low-density a-InGaZnO4 model with ρ = 5.53 g·cm⁻³, Ga atom (bonded to 4 O; 2.81 Å from the defect) at interstitial H (charge +1; as a hydroxyl; nearest metals Ga at 2.4 Å, In at 2.7 Å, Ga at 2.8 Å, Zn at 2.9 Å and Ga at 2.9 Å) / DFT-r2SCAN (remark: such values missed their lab check; a learned potential made the glass) / quadrupole coupling C_Q of ⁷¹Ga -11.8 MHz / field-gradient asymmetry η 0.69
amorphous mixed oxide of indium, gallium and zinc in the atomic proportions 1:3:2, Ga atom (neighbours O at 1.80, 1.83 and 1.88 Å; H at 1.63 Å; nearest metal Ga at 3.05 Å; 1.63 Å from the defect) at an O vacancy holding two H (charge 0; as two H on metals; the missing O was bonded to 2 Ga and 1 Zn; nearest metals Ga at 1.9 Å, Ga at 2.0 Å, Zn at 2.2 Å, Ga at 3.1 Å and Ga at 3.2 Å) / LAK on r2SCAN geometries (remark: such values missed their lab check; a learned potential made the glass) / quadrupole coupling C_Q of ⁷¹Ga 24.7 MHz / field-gradient asymmetry η 0.36
amorphous Ga2O3 (a-Ga2O3), Ga atom (bonded to 5 O at 1.88 to 2.01 Å) (the 3rd highest in coupling of 3 such), defect-free, quenched sample 3 / r2SCAN with semicore states (remark: such values missed their lab check; a learned potential made the glass) / quadrupole coupling C_Q of ⁷¹Ga -13.5 MHz
amorphous mixed oxide of indium, gallium and zinc in the atomic proportions 1:3:6, Ga atom (bonded to 4 O; 3.27 Å from the defect) at an O vacancy holding one H (charge +1; as H on metal; the missing O was bonded to 1 Ga and 2 Zn; nearest metals Ga at 1.8 Å, Zn at 1.9 Å, Zn at 2.3 Å, Zn at 2.6 Å and Ga at 3.3 Å) / HSE06 on r2SCAN geometries (remark: such values missed their lab check; a learned potential made the glass) / quadrupole coupling C_Q of ⁷¹Ga 26.4 MHz
amorphous mixed oxide of indium, gallium and zinc in the atomic proportions 2:2:1, Ga atom (bonded to 4 O; 3.54 Å from the defect) at interstitial H (charge -1; as a hydroxyl; nearest metals Zn at 2.5 Å, Ga at 2.5 Å, In at 2.7 Å, Ga at 2.8 Å and Ga at 2.8 Å) / HSE06 on r2SCAN geometries (remark: such values missed their lab check; a learned potential made the glass; metals trap two of the electrons, and in HSE06 such forms are almost never as stable as charge +1) / quadrupole coupling C_Q of ⁷¹Ga 23.6 MHz
amorphous mixed oxide of indium, gallium and zinc in the atomic proportions 1:1:4, Ga atom (bonded to 4 O; 3.99 Å from the defect) at interstitial H (charge -1; as H on metal; nearest metals Zn at 1.6 Å, Zn at 1.7 Å, Zn at 2.9 Å, Ga at 3.2 Å and In at 3.5 Å) / DFT-r2SCAN (remark: such values missed their lab check; a learned potential made the glass; usually not the lowest form at this charge; includes a lasting rearrangement of the glass) / quadrupole coupling C_Q of ⁷¹Ga -17.8 MHz / field-gradient asymmetry η 0.87
amorphous indium-gallium oxide (2:1 In:Ga), Ga atom (bonded to 5 O; to 4 O without the defect; 3.11 Å from the defect) at an O vacancy (charge +2; the missing O was bonded to 1 In and 2 Ga; nearest metals Ga at 2.3 Å, Ga at 2.4 Å, In at 2.4 Å, Ga at 3.1 Å and Ga at 3.1 Å) / HSE06 on r2SCAN geometries (remark: such values missed their lab check; a learned potential made the glass; the structure isn't a minimum in HSE06; includes a lasting rearrangement of the glass) / quadrupole coupling C_Q of ⁷¹Ga 12.6 MHz
amorphous mixed oxide of indium, gallium and zinc in the atomic proportions 1:2:1, Ga atom (bonded to 4 O; 3.34 Å from the defect) at an O vacancy (charge +2; the missing O was bonded to 1 In and 2 Ga; nearest metals In at 1.8 Å, Ga at 2.1 Å, Ga at 2.9 Å, Zn at 3.2 Å and Ga at 3.3 Å) / DFT-r2SCAN (remark: such values missed their lab check; a learned potential made the glass) / quadrupole coupling C_Q of ⁷¹Ga 26.9 MHz / field-gradient asymmetry η 0.30